Simulation summary

clean Si(100) p(2×2) with asymmetric dimers, etch step (*Si)2(*SiCl)SiCl → (*Si)2SiCl2 + *Si (Cl moving from its neighbour; once the site has reacted with 1 Cl2), simulation cell with a 1.18 nm² cross-section parallel to the surface / rev-vdW-DF2//r2SCAN+rVV10 (remark: not checked against measurements; the product is barely a minimum) / reaction energy: 1.63 eV
otherwise hydrogen-terminated Si(111) surface, reaction Cl* + H* → HCl(g) (recombinative desorption) at two neighbouring top atoms (Si-Cl and Ge-H), cell cross-section 1.15 nm² parallel to the surface / RPBE//r2SCAN+rVV10 (remark: not checked against measurements; a state with two lone dangling bonds may have a lower, spin-polarized form) / ΔE_rxn (separated products): 2.45 eV / reaction energy, final state = products on the surface before desorption: 2.37 eV / desorption energy of the gas-phase product: 0.08 eV